Simulation summary

trigonal IrSb2Sc6 (#157), neutral Sb-on-Sc antisite defect (11-fold site), 27-atom supercell, elemental reference states
functional: PBEsol
energy of formation: 0.72 eV

monoclinic GaIn3N6Sc2 (#12), neutral Ga-on-In antisite defect (site 1 of 2), 36-atom supercell, elemental reference states
functional: HSE06
remark: doubtful: it includes the strain energy of another functional's geometry
energy of formation: -0.50 eV

monoclinic Ba2Ir3O8 (#12), neutral Ir interstitial, 26-atom supercell, elemental reference states
functional: r2SCAN
energy of formation: 3.88 eV

rhombohedral Al5As3In2P4 (#160), neutral In vacancy (site 2 of 2), 42-atom supercell, elemental reference states
functional: PET-OMat-S (machine-learned potential)
energy of formation: 2.27 eV